Task: estimate the Stillinger-Weber (force field) result for Cd3ZnTe3S (space group R3m).
Answer: bulk modulus 50 GPa

Q: What does PBE give for a (110)-oriented cristobalite-like germanium diselenide surface (space group I-42d, No. 122) (8.1 Å slab) (remark: doubtful: it includes the strain energy of another functional's geometry)?
A: The surface energy is 0.41 J/m2.

Q: What does PBE give for the (110) surface of MnP-type NiSi (space group Pnma) (8.4 Å film)?
A: The work function is 4.60 eV.
Experimentally, NiSi (Pnma) has a work function of 4.82 eV.

Q: What does r2SCAN give for a sheet of SiAs?
A: The hole mass (harmonic mean over directions) is 0.437 m_e.

Q: What does HSE06@PBE give for neutral interstitial oxygen in calcium zirconate (space group P3m1, No. 156) (+2% biaxial strain in the (0001) plane of the ordered structure, 30-atom supercell)?
A: The calculated widest gap near the Fermi level is 5.189 eV and the calculated gap between filled and empty levels is 5.189 eV.

Q: What does vdW-DF-cx give for Y2SiGeO7 (space group Cm, No. 8)?
A: The hole mass (harmonic mean over directions) is 2.977 m_e.

Task: estimate the PBE result for the (11-20) surface of TiAlO3 (titanium aluminum oxide) (space group R-3, No. 148) (9.9 Å slab).
Answer: ionization energy 3.67 eV

Q: What does HSE06 give for carbon (space group Fmmm, No. 69)?
A: The calculated band gap is 0.00 eV.
Measurements on C (diamond, Fd-3m) find a band gap of 5.4 eV (298 K).